{"formula": "In2Ca3O6", "sg": "I4/mmm", "xc": "r2SCAN+D3(BJ)", "harmonic average of the effective mass of holes over crystal directions [m0]": 0.899}
{"formula": "ordered MgGe0.5Si0.5N2", "sg": "I-4", "xc": "AK13", "remark": "doubtful", "harmonic average of the effective mass of holes over crystal directions [m0]": 1.680}